Calculated properties

According to r²SCAN+rVV10, polar orthorhombic Hf0.5Zr0.5O2 (space group 29) with a cation-site Sn fraction of 6.25% (coherent with the (111) plane of the polar phase at +2% biaxial strain, in its own most stable orientation, one SQS supercell (Hf15Zr15Sn2O64)) (remark: not checked against measurements) has a smallest of the three pseudocubic lattice parameters of 5.073 Å, a median of the three pseudocubic lattice parameters of 5.095 Å and a length of the longest pseudocubic cell edge of 5.316 Å.
According to ωB97X-D3(BJ), the product complex of the gas-phase protolysis Nb(N(CH3)2)5 + CH3CH(CH3)OH → Nb(CH3CH(CH3)O)(N(CH3)2)4 + HN(CH3)2 (S = 0) has a ΔS(298 K, 1 bar) relative to separated reactants of -207.5 J/(mol K) and a net charge of the first reactant fragment from Hirshfeld population analysis of 0.11 e.
According to DFT-r2SCAN, near-interfacial V_In defect containing 2 added H atoms, a-HfO2 on a-In2O3 (a-In2O3 side of interface 1, d = 3.0 Å) (remark: one site in one model; includes a wider rearrangement of the stack; not checked against measurements) has a binding energy against dissociation into 2 free H atoms (positive = bound), with charge +3 conserved of 9.28 eV, a binding energy against dissociation into 2 free H atoms (positive = bound), with charge +1 conserved of 9.33 eV, a binding energy against dissociation into 2 free H atoms (positive = bound), with charge 0 conserved of 8.42 eV, a binding energy against dissociation into 2 free H atoms (positive = bound), with charge -1 conserved of 8.52 eV, an E_bind(2 H) referenced to free atoms, positive for binding, at EF = EV of a-In2O3 of 9.36 eV and an Eb relative to 2 free H atoms (positive if bound), EF at midgap of a-In2O3 of 9.33 eV.
According to DFT-PBEsol, the band of the antisymmetric Si-H stretch of SiH3 bonded to Ge (one mode per cell) at the reacting site after the step SiH4(g) → SiH3* + H* (at two bonded surface atoms (bare Ge and bare Ge)) on H/Si(110) (H-capped everywhere but the reacting site) (1.3 nm² supercell) (remark: not checked against measurements; the product may have lower forms) has an IR intensity per cell with the field normal to the surface of 0.0 km/mol.
According to optB86b-vdW on r²SCAN geometries, gallium interstitial migration in NbC (Fm-3m) (remark: not checked against measurements) has a migration barrier in all three dimensions of 2.82 eV, a dissolution energy of Ga at the rate-limiting saddle point (reference: bulk gallium) of 10.21 eV, an energy of the true interstitial relative to the lowest-energy configuration, in which it occupies a host site of 0.57 eV and a direct interstitial hopping barrier (no intermediate substitutional configuration) of 2.25 eV.
According to LAK on r²SCAN geometries, an O atom (bonded to 4 Zn; 2.62 Å from the defect) at interstitial H (charge -1; as H on metal; nearest metals Zn at 1.6 Å, Zn at 1.7 Å, Zn at 2.0 Å, Zn at 2.6 Å and Zn at 3.4 Å) in amorphous In-Zn oxide (In:Zn = 1:3) (remark: such values missed their lab check; a learned potential made the glass; usually not the lowest form at this charge; the sign means little, as η is near 1) has a ¹⁷O NMR quadrupolar coupling parameter C_Q of -2.09 MHz.
According to LAK on r²SCAN geometries, a Ga atom (bonded to 4 O; 3.54 Å from the defect) at an O vacancy (charge 0; the missing O was bonded to 1 Ga and 2 Zn; nearest metals Ga at 1.4 Å, Zn at 1.5 Å, Zn at 2.1 Å, Zn at 3.1 Å and In at 3.5 Å) in amorphous oxide with a metal composition of In:Ga:Zn = 2:1:3 (remark: such values missed their lab check; a learned potential made the glass) has a ⁷¹Ga quadrupole coupling constant (C_Q) of 7.2 MHz.
According to r²SCAN with HSE06 band edges, scandium substituting for lead in Pb2ZrTiO6 (R3m) (Wyckoff 3a site with 9 O neighbours, mean distance 2.77 Å, chemical potentials set to the elemental phases) (remark: not checked against measurements) has a formation energy with the Fermi level at midgap of -4.55 eV and a favoured charge state with the Fermi energy at the middle of the band gap of 1 e.
At the RPBE level, interstitial F at the Σ5 (310)[001] symmetric tilt grain boundary in fluorite CoSi2 (solute concentration per unit boundary area: 1.12 nm⁻²) (remark: not checked against measurements; a lower structure may exist) shows an E_seg at the most stable site vs. the same site type in bulk CoSi2 (negative if bound) of -1.36 eV.
At the r²SCAN+rVV10 level, the reaction O(g) → O(surface) on O/Au(111) with 6.9 O atoms nm⁻² adsorbed on the originally clean surface (surface unit cell of 0.87 nm²) (remark: this method missed its lab check; a rebuilt layer, which a real surface needn't reach) shows a mean energy of reaction for building up this coverage from zero of -3.03 eV.
At the r²SCAN+rVV10 level, a rearranged form of fluorinated α-Al2O3(1-102), with terminal F and bridging F, after adsorbing 3.3 HF per nm² (surface unit cell of 1.22 nm²) (remark: a rebuilt layer, which a real surface needn't reach; from a provisional projection) shows an average F–Al ICOHP of added F bonded to 2 Al of -5.03 eV and a ⟨ICOBI⟩(F–Al), added F, CN_Al = 2 of 0.36.
At the rev-vdW-DF2 on r²SCAN+rVV10 geometries level, individual Ga atom on a free-standing 1H-WS2 monolayer in which O occupies one S site of the upper S plane (remark: not checked against measurements) shows a through-sheet diffusion barrier from above, starting at the landing site of 5.97 eV and an Ea for penetration of the sheet from below, from the landing site of 5.62 eV.
According to DFT-r2SCAN, a carbon–lanthanum defect pair (C_O–La_Hf) in monoclinic HfO2 (P21/c) (oxygen site having 4 hafnium neighbours, mean distance 2.20 Å, excess of spin-up over spin-down worth 0 μB at charge -1 and 1 μB at charge -2, charge -1 relaxed to a metastable form) (remark: a lower electronic state was found) has a total mass-weighted distortion ΔQ (-1/-2) of 2.49 amu^½ Å and a peak atomic displacement for the -1/-2 charge-state pair of 0.15 Å.
According to rev-vdW-DF2, HCl adsorbed on Al/Cu-terminated η2-CuAl(001) (axes b < c < a) (remark: this method missed its lab check on binding energies) has a harmonic Gibbs free energy of adsorption at 10 Pa and 200 °C of 0.65 eV, a harmonic Gibbs free energy of adsorption at 10 Pa and 300 °C of 0.85 eV and a harmonic Gibbs free energy of adsorption at 10 Pa and 400 °C of 1.05 eV.
At the DFT-r2SCAN level, potassium substituting for gallium in beta-Ga2O3 (C2/m) (Ga site with 6 O ligands, mean bond length 2.00 Å, net spin moment 1 μB when the charge is -1 and 0 μB when it is -2) (remark: one charge is never the lowest (negative U); such barriers missed their lab check, and real ones can be far lower) shows a classical e⁻ capture barrier (CCD curve crossing, q_initial = -1) of 0.20 eV and a nonradiative electron capture barrier in the Marcus approximation, charge state -1 before capture of 0.61 eV.
At the rev-vdW-DF2//r²SCAN+rVV10 level, HBr on H-covered GaN(0001) where H occupies 3/4 of the top-layer Ga atoms (coverage 0.95 per nm², reacted: split into Br (on Ga) and H2 (with H from the surface, unbound), 1 Br-H bond opened) (remark: not checked against measurements; the slab has an unscreened polarization field; other products may be lower) shows an energy of reactive adsorption from the gas phase, negative for exothermic adsorption of -1.40 eV.